Calculations on GaIn<sub>2</sub>Cu<sub>3</sub>Se<sub>6</sub> (No. 5) with HSE12s yield a calculated maximum gap around the Fermi energy of 1.200 eV and a calculated HOMO-LUMO gap of 1.200 eV.
With DFT (r2SCAN), we obtain for Pb replacing In (next to 1 P and 3 S) in In<sub>5</sub>P<sub>3</sub>S<sub>3</sub> (No. 6) (1 in 15) a calculated maximum gap around the Fermi energy of 0.482 eV and a calculated HOMO-LUMO gap of 0.045 eV.